## OH-terminated amorphous SiO<sub>2</sub> (4.1 OH nm⁻²), reaction CH3O3S* + H* → MeSO3H at a full inhibitor layer of methanesulfonic acid (bound by MeSO3H + OH* → CH3SO3* + H2O; 3.4 per nm²), 1.45 nm² cell
r2SCAN+rVV10 results
remark: one patch of a glass that a learned potential made; the slab has a lower form
d<sub>TS</sub>(H–O) of the bond formed in the reaction: 1.12 angstrom
d<sub>TS</sub>(O–Si) of the bond formed in the reaction: 1.94 angstrom
d<sub>TS</sub>(O–H) of the bond cleaved in the reaction: 1.32 angstrom
d<sub>TS</sub>(O–Si) of the bond cleaved in the reaction: 1.74 angstrom
lower bound on the imaginary frequency of the transition state: 228 1/cm
ΔZPE‡: -0.09 eV

## amorphous HfO2 with 6.7 OH per nm², reaction BuNH2 → C4H10N* + H* (by N-H scission; BuNH2 = butylamine), 1.19 nm² cell
r2SCAN+rVV10 results
remark: one patch of a glass that a learned potential made
d<sub>TS</sub>(H–O) of the bond formed in the reaction: 1.02 angstrom
d<sub>TS</sub>(N–Hf) of the bond formed in the reaction: 2.14 angstrom
d<sub>TS</sub>(N–H) of the bond cleaved in the reaction: 1.72 angstrom
lower bound on the imaginary frequency of the transition state: 110 1/cm